Computed values

compound & symmetry & system & theory & result \\
\hline
Ti4C2PS & P-6m2 & - & DFT-PBEsol & lowest optical phonon at the zone centre (negative if imaginary) 159.8 cm⁻¹; resistivity from phonons at 300 K (in the basal plane) 22.01 μΩ cm; resistivity from phonons at 300 K (along c) 29.99 μΩ cm; electron-phonon coupling constant λ 0.289; electrons' mean free path at 300 K 7.125 nm \\
rhombohedral LaFeO3 & R-3c & uniaxial [0001] strain of -3%, laterally clamped & PET-OMat-S (machine-learned potential) & energy relative to the unstrained cell 9.228 meV/atom; uniaxial stress, positive in tension -8.157 GPa \\
Cs2BaSrF6 (cesium barium strontium fluoride) & Fm-3m & - & AM05 & mean electron mass 0.48 m_e \\
intermetallic Hf2PtAl3 & Cmmm & - & TM & energy of formation -0.6 eV/atom \\
Hf2MoTiN2 (hafnium molybdenum titanium nitride) & Amm2 & - & DFT (LDA) & density of states within about 0.2 eV of the Fermi level 0.544 states/eV per atom \\
intermetallic YCuIn3 & Fmm2 & - & DFT-PBEsol & volume 22 Å³/atom \\
NbCo3Al2 & P4/mmm & at 5 GPa & DFT-PBEsol & density of states within about 0.2 eV of the Fermi level 0.502 states/eV per atom \\
K4Li4SeSTe2 & I4mm & - & HSEsol+SOC & transverse speed of sound in a polycrystal 2.280 km/s; elastic Debye temperature 255.2 K \\